ordered Hf<sub>0.75</sub>Ti<sub>0.25</sub>S<sub>2</sub> (space group #10), neutral titanium self-interstitial (Ti<sub>i</sub>), 24-atom supercell by r2SCAN (remark: doubtful: the moment doesn't fit the electron count, so bands are partly filled on this k-mesh) => M<sub>tot</sub> per cell 0.800 μ_B, maximum site-projected spin moment 0.357 μ_B
In2CS (space group R3m), (11-20) surface, 9.6 Å film by WC => IP 4.68 eV
HfRu, (110)-oriented film, slab thickness of about 11 Å by LDA => density of electronic states g(E) within roughly 0.2 eV on either side of the Fermi level 0.598 states/eV per atom
FePtSb (space group #189) by LDA => net magnetic moment μ 0.85 μB per atom
Cd2Zn3S3Se2 (space group R3m), (11-20) surface, 6.0 Å film by revTPSS (remark: doubtful: it includes the strain energy of another functional's geometry) => surface energy per unit area 0.34 J/m²
TiSn<sub>3</sub>S<sub>7</sub>Se, neutral antisite selenium on the sulfur sublattice (Se<sub>S</sub>) (site 3 of 5) in a sheet, 36-atom supercell by PBE => electron affinity 5.92 eV
WMoTe4 (space group P-6m2), neutral H interstitial, 24-atom cell by PBE+D3(BJ) => largest atomic shift in the host crystal 0.061 angstrom
dhcp aluminum, neutral monovacancy (Vac<sub>Al</sub>) (site 2 of 2), 48-atom supercell by LAK (remark: doubtful) => density of electronic states g(E) within roughly 0.4 eV on either side of the Fermi level 0.378 states/eV per atom
ordered Al<sub>0.5</sub>In<sub>0.5</sub>GaS<sub>3</sub> (space group #146) by LDA => cell length a 6.169 angstrom, cell parameter along the c axis 16.65 angstrom
ordered Ge<sub>0.5</sub>Si<sub>0.5</sub>O<sub>2</sub> (space group #14), (010) surface, 10.9 Å thick layer by PBE+D3 => theoretical minimum direct band gap 2.778 eV
Ga<sub>2</sub>AlP<sub>2</sub>As (space group #156), silicon substituting for arsenic (Si<sub>As</sub>), 1 out of 4 by PBE (remark: doubtful: the moment doesn't fit the electron count, so bands are partly filled on this k-mesh) => theoretical largest energy gap near the Fermi level 0.885 eV, theoretical E<sub>gap</sub> (HOMO-LUMO) 0.000 eV
cubic indium nitride, (110) surface, 8.9 Å thick layer by TPSS => IP 5.07 eV